Computed values

* CeBi3Se6 [P21/m]: r²SCAN+rVV10 modulus of rigidity (G) 16 GPa, elastic modulus 43 GPa